DFT results

Within r²SCAN with HSE06 band edges, AuPt on top of a-ZrO2 (remark: a learned potential made the glass; doubtful) is found to have a φBp of 2.93 eV.

Rh on top of a-ZrO2 was studied in r²SCAN with HSE06 band edges (remark: a learned potential made the glass; doubtful), where its φBp equals 3.15 eV.

the Mg (0001)–ML PbI2 interface was studied in r²SCAN+rVV10 with HSE06 band edges (remark: this method failed a lab check: a barrier's change between two contacts, against spectra), where its φBp equals 2.86 eV.